DFT results

Compound & Case & Method & Remark & Gibbs free energy at 25 °C of the upper point relative to the lower point (points taken from the ωB97M-V barrier) [kJ mol⁻¹] \\
\hline
Si–N bond cleavage in the silicon oxynitride cluster model Si(OSiH3)3-NHSiH3 by HF2⁻ in aqueous solution & 3 additional explicit water molecules, 1 M etchant, associative mechanism & B3LYP-D4/C-PCM & this method missed its lab check; ωB97M-V's Si-N barriers are far below those from measured etch rates & 61.4 \\